Calculated properties

[r²SCAN] Cu2InGaO4 [P-3m1], (10-10) surface: surface energy σ = 0.68 J/m^2